[TASK] Fr₃AtI₂Br₃Cl₃ in Cm, #8 (remark: doubtful): mean electron mass = 2.41 electron masses
[DFT (PBEsol)] intermetallic ScNi₄Cu in F4̄3m, #216: density of states within about 0.2 eV of the Fermi level = 1.038 states/eV per atom
[GW (G0W0@PBEsol)] iron aluminum silicide Fe₂AlSi in P4/mmm, #123: calculated band gap = 0.00 eV
[DFT (PBEsol)] γ-iron disilicide: calculated band gap = 0.00 eV [experiment: FeSi2 (Cmce): band gap 0.87 eV (direct, optical absorption)]
[r2SCAN+D3(BJ)] zirconium tin sulfide ZrSn₂S₆ in R3̄, #148, on the lattice of ZrSn2Se6: lowest optical phonon at the zone centre (negative if imaginary) = -28.45 cm⁻¹
[DFT-LDA] Ti3Ge in Pm-3n: volume = 15.0 Å³ per atom
[r2SCAN meta-GGA] Mo2Si3C5 in R3m, -1% biaxial strain in the (0001) plane: strain normal to the (0001) plane = 0.517 %
[r2SCAN meta-GGA] Fe2InPb in Imm2: density = 9.280 g/cm³, mean distance to the nearest neighbour = 2.704 Å, lattice constant a = 5.381 Å, lattice constant b = 9.276 Å, lattice constant c = 9.329 Å, mean distance from In to its 6 nearest neighbours = 2.787 Å
[r2SCAN meta-GGA] intermetallic AgPt in P4/nmm, #129, 4 + 4 superlattice: volume = 16.2 Å³ per atom
[SOGGA] potassium strontium phosphide KSrP in R3̄m, #166: calculated band gap = 0.57 eV
[DFT-LDA] KNaN₂Cl in C2/m, #12 (remark: doubtful: it includes the strain energy of another functional's geometry): energy of formation = -0.95 eV per atom
[CAM-B3LYP] intermetallic Be₄IrAl in F4̄3m, #216: calculated band gap = 3.48 eV
[r2SCAN+SOC] Pb4Cd2Se5Te in P-3m1 (remark: doubtful: the gap is so narrow that the bands may be inverted): hole mass (harmonic mean over directions) = 0.126 m_e
[AM05] intermetallic ZnAgCu in P3m1, #156: density of states within about 0.2 eV of the Fermi level = 0.269 states/eV per atom, mean Fermi velocity = 11.00 10⁵ m/s
[r2SCAN meta-GGA] Au₂HgSiTe₄ in I4̄2m, #121: lowest optical phonon at the zone centre (negative if imaginary) = 10.73 cm⁻¹
[DFT (PBEsol)] AgSbSe₃ in Cmcm, #63: density of states within about 0.4 eV of the Fermi level = 0.295 states/eV per atom